{"formula": "AsVSe4", "sg": "P-6m2", "xc": "r2SCAN+rVV10", "remark": "doubtful", "total density of states (TDOS) at E_F [states/eV per atom]": 0.213}
{"formula": "NaLaTi2O6", "sg": "Pmm2", "case": "at a pressure of 2.5 GPa", "xc": "DFT (PBE)", "remark": "doubtful", "directional harmonic mean hole mass ⟨1/m_h*⟩⁻¹ [m_e]": 1.401}
{"formula": "ordered InSe0.5S0.5", "sg": "P-3m1", "xc": "PBE+D3(BJ)", "lowest optical phonon frequency at Γ (imaginary shown as negative) [cm-1]": 20.66}
{"formula": "Mg2CdPI2Cl", "sg": "P4/mmm", "case": "uniaxial [001] strain of +1%", "xc": "DFT (PBE)", "electronic DOS in a window of about ±0.2 eV centered on the Fermi energy [states/eV per atom]": 0.100, "strain-induced change in total energy [meV/atom]": 0.456, "uniaxial tensile stress (negative in compression) [GPa]": 0.629}